Computed values

Ta2MnCo3 in R-3m
functional: r2SCAN
magnetization: 0.56 T
spin polarization ratio at the Fermi level: -55 %

LaFe6Si6 in P6/mmm
functional: r2SCAN
ρλ figure of merit along the worst transport axis: 39.9 ×10⁻¹⁶ Ω m²

MgSeO4 in Cmce
functional: r2SCAN
hole effective mass along the a axis: 2.2 m_e
effective mass of holes in the c direction: 4.0 m_e
effective hole mass parallel to b: 18 m_e

TaVRuAl in F-43m
functional: r2SCAN
onset of interband transitions: 1.25 eV
solar energy absorption of an opaque layer: 48 %
daylight transmittance of a 10 nm film: 15 %
mean imaginary part of the interband dielectric function from 800 to 2500 nm: 1.9

Cs2LaCeS4 in P2/m
functional: r2SCAN+rVV10
shortest Ce–S distance: 2.89 Å
shortest La–S distance: 2.91 Å
shortest Cs–S distance: 3.51 Å

Sr2Y4Sb3N2 in I4/mmm
functional: r2SCAN+rVV10
G-modulus: 44.0 GPa
E-modulus: 109 GPa
lateral contraction ratio ν: 0.24
density: 5.38 g cm⁻³
bulk modulus B: 67.3 GPa
AU: 0.55

MgNbTeO6 in P-31c
functional: r2SCAN
modulus of the niobium nuclear quadrupole coupling e²Qq/h: 61.2 MHz
max. NQR freq. (Nb): 10.2 MHz
Vzz(Te): 1.26 ×10²¹ V/m²
η of the EFG at Te: 0.00
Vzz(O): 9.13 ×10²¹ V/m²
η of the EFG at O: 0.42

Ba(VO)2(PO4)2 in P21/c
functional: r2SCAN+U
me*: 27.00 m_e